| Crystal | Space group | Theory | Remark | Result |
|---|---|---|---|---|
| CuNOF<sub>4</sub> | P-1 | r2SCAN+rVV10 | - | density ρ 3.29 g/cc; energy relative to the most stable decomposition products 12 meV per atom; cohesive energy 3.36 eV per atom |
| PbGeTeSe | Cm | HSE06 with spin-orbit coupling | - | HSE06-calculated overall uniaxial share of spin polarisation at the valence band edge 73 %; valence-band-edge valley splitting calculated with HSE06 0.000 meV; Rashba-like share of the spin pattern at the top of the valence band (HSE06 hybrid functional) 58 % |
| NaAlSn<sub>2</sub>Sb<sub>4</sub> | I-4 | r²SCAN | - | atomic volume 35 Å3/atom |
| WTe2 | P63/mmc | r2SCAN with independent particles and HSE06's gap, where absorption reaches 1 per μm | by direct transitions alone, 0.52 eV above the indirect gap | optical absorption edge taken at α = 1 μm⁻¹ 1.49 eV |